* AlLaSi₂ (P3̄m1): DFT (r2SCAN) shear modulus μ 42 GPa, Young's modulus E 107 GPa